Calculated properties

## Sn3MgO4 (I4mm), two-dimensional crystal, 2 layers
MACE-MPA-0+D3(BJ) (machine-learned potential) results
cleavage energy: 0.57 J/m^2

## Sn3SeS5 (R3), two-dimensional crystal, 2 layers
LDA results
calculated bandgap: 1.16 eV

## MoHfN2 (P-6m2), (11-20) face, 7.3 Å film
MACE-MPA-0 (machine-learned potential) results
γ_surf: 1.22 J/m^2

## PdPtFe2 (Pmmm), (110) face, 4.3 Å film
GGA-PBE results
remark: doubtful: it includes the strain energy of another functional's geometry
γ_surf: 1.81 J/m^2

## SnSi3 (P3m1)
GGA-PBEsol results
V/N: 23.3 Å^3/atom

## VGaSr2O6 (Fm-3m), neutral Ga-on-vanadium antisite defect, 40-atom cell, from the pure elements
LDA results
remark: doubtful: it includes the strain energy of another functional's geometry
ΔEf: 5.17 eV

## Ni2HfCaC2 (P-4m2)
GGA-PBE results
density of states within about 0.4 eV of the Fermi energy: 0.465 states/eV per atom

## Al2In2P3As (Cmm2)
MACE-MPA-0 (machine-learned potential) results
modulus of rigidity (Hill average): 35.44 GPa
Young's modulus E in the Hill approximation: 92.65 GPa
ν_VRH: 0.307
Vickers hardness HV from an empirical formula: 5.351 GPa
longitudinal sound velocity vl (polycrystalline): 5.723 km s⁻¹
vt (polycrystal): 3.018 km s⁻¹